r2SCAN run on Ti4ZnInN2 (space group P-6m2) finished: DOS at EF = 0.49 per eV per atom